First-principles data

rev-vdW-DF2 predicts that the step in which adsorbed CH<sub>3</sub>C(CH<sub>2</sub>)(CH<sub>3</sub>)NH<sub>2</sub> and adsorbed O react to give adsorbed CH<sub>3</sub>C(CH)(CH<sub>3</sub>)NH<sub>2</sub> and adsorbed OH on Ru(0001) has a C-H distance in the transition state (breaking bond) of 1.56 Å, a H-O distance in the transition state (forming bond) of 1.27 Å, a magnitude of the transition state's imaginary frequency (rigid slab) of 1517 cm-1, a net Bader charge on the adsorbate in the transition state of -0.88 e and a zero-point correction to the forward barrier of -0.14 eV.